First-principles data

1. SrMnNiAs2 in I-4m2, (100) surface, 6.0 Å film: DFT-PBEsol surface energy 1.2 J/m²
2. trigonal Zn2InSb2 in P-3m1, no. 164, (11-20) face, 4.3 Å thin film: SevenNet-0 (machine-learned potential) surface energy 0.2 J/m²
3. monoclinic LaPtGe3 in P2/m, no. 10, (100) face, 4.2 Å thin film: DFT-PBEsol surface energy 1.1 J/m²
4. tetragonal FeZn2 in I41/amd, no. 141, (001) face, 16.3 Å thin film: DFT-r2SCAN surface energy 1.9 J/m²
5. monoclinic PtPd2Au in C2/m, no. 12, (11-20) face, 6.9 Å thin film: DFT-PBEsol surface energy 1.9 J/m²
6. Mn3Pd7 in C2/m, (100) surface, 6.8 Å film: DFT-r2SCAN (remark: not the ground state; doubtful: it includes the strain energy of another functional's geometry) surface energy 1.6 J/m²
7. ScTaO4 in Pmn21, (100) surface, 3.9 Å film: rMS-RPBEl (remark: doubtful: it includes the strain energy of another functional's geometry) surface energy 0.4 J/m²
8. orthorhombic lithium peroxide in Pnma, no. 62, (001) face, 15.4 Å thin film: rVV10 (remark: doubtful: it includes the strain energy of another functional's geometry) surface energy 1.2 J/m²
9. tetragonal MgLa2Al in P4/mmm, no. 123, (110) face, 10.7 Å thin film: DFT-PBEsol surface energy 0.9 J/m²
10. Ag3ZnIn3 in P63/mmc, (0001) surface, 11.1 Å film: HISS (remark: doubtful: it includes the strain energy of another functional's geometry) surface energy 0.8 J/m²
11. WAs2 in C2/m, (010) surface, 4.9 Å film: DFT-r2SCAN surface energy 1.5 J/m²
12. Hf3Si in I4/mmm, (100) surface, 6.2 Å film: PET-OMAD-S (machine-learned potential) surface energy 1.7 J/m²
13. trigonal BaCaCu2Si2 in P-3m1, no. 164, (11-20) face, 4.1 Å thin film: SevenNet-l3i5 (machine-learned potential) surface energy 0.9 J/m²
14. orthorhombic LaRhIn2 in Cmcm, no. 63, (001) face, 15.8 Å thin film: DFT-HSE06 (remark: doubtful: it includes the strain energy of another functional's geometry) surface energy 1.2 J/m²
15. trigonal Fe2Co2PtNi in P-3m1, no. 164, (10-10) face, 14.0 Å thin film: DFT-PBEsol surface energy 2.5 J/m²
16. Ta2NbCN2 in P3m1, (11-20) surface, 7.4 Å film: optB88-vdW (remark: doubtful: it includes the strain energy of another functional's geometry) surface energy 3.2 J/m²